{"compound": "Fe3Pt2Pd3Mn4", "space_group": "P2/m", "method": "PBEsol", "remark": "not the ground state", "net magnetization [Bohr magnetons per atom]": 1.93}